First-principles data

PBEsol on rescaled r²SCAN geometries gives a freestanding nanowire (growth direction [110], diameter 0.78 nm) of Ag (Fm-3m, No. 225) (8 atoms per unit cell) an electronic density of states at the Fermi energy, N(EF) of 0.271 states/(eV atom).
binary-encounter-Bethe (BEB) theory on Hartree-Fock orbitals with an ωB97M-V threshold gives gaseous AlMe2Cl (name: chlorodimethylaluminium (DMAC)) (remark: not checked against measurements) a peak electron-impact TICS of 12.0 Å² and an electron ionization (EI) cross-section peak energy of 68 eV.